Simulation summary

compound	functional	remark	formation energy when neutral (from hcp Hf, H2 gas and bcc W) [eV]
Hf on W's site beside an adatom of H in free-standing monolayer 2H-WS2	r²SCAN+rVV10	the same atoms are lower as another defect; not checked against measurements	-0.26